Computed values

At the r2SCAN meta-GGA level, CaBe₂Si₂O₇ in Pmn2₁ shows a formation energy of -3.08 eV per atom. Experiment gives NaAlO2 (Pna21) a formation enthalpy of -1137.3 kJ/mol (298 K). At the r2SCAN meta-GGA level, NaAlO₂ (sodium aluminum dioxide) in I4̄2d shows a formation energy of -2.80 eV per atom. According to HSE06 hybrid DFT, ZnScGaO₄ in R3m has a formation energy of -2.47 eV per atom. At the DFT (PBE) level, LiSr2Pt in Fm-3m shows a formation energy of -0.39 eV per atom. According to r2SCAN meta-GGA, Li4Pt2SnSi in P-4m2 has a formation energy of -0.69 eV per atom. At the r2SCAN meta-GGA level, IrSn₄ in P3₁21 shows a formation energy of -0.17 eV per atom. Experimentally, Zn3As2 (phase not stated) has a formation enthalpy of -133.9 kJ/mol (298 K). According to HSE06 hybrid DFT, Zn3As2 in Pn-3m has a formation energy of -0.05 eV per atom. At the r2SCAN meta-GGA level, Li3Mn4As4 in P-42m shows a formation energy of -0.59 eV per atom. At the HSE06 hybrid DFT level, Ra₄TiSi₃O₁₂ in Pm shows a formation energy of -2.98 eV per atom. At the r²SCAN+U level, monoclinic sodium nickel dioxide shows a formation energy of -1.36 eV per atom. According to r2SCAN meta-GGA, LiCo2Sn in Fm-3m has a formation energy of 0.20 eV per atom. According to r2SCAN meta-GGA, KYCu2As2 in P-3m1 has a formation energy of -0.81 eV per atom. According to DFT (PBE), Cu₄FeS₅ in P2 has a formation energy of -0.27 eV per atom. According to r2SCAN meta-GGA, NaLi2AgTa4O12 in Immm has a formation energy of -2.72 eV per atom. At the r²SCAN+rVV10 level, K₂CuCl₃ (potassium trichlorocuprate(I)) in Pnma shows a formation energy of -1.74 eV per atom. Experimentally, LuI3 (R-3) has a formation enthalpy of -548 kJ/mol (298 K). At the r²SCAN+D4 level, LuI₃ (lutetium triiodide) in R3̄ shows a formation energy of -1.56 eV per atom.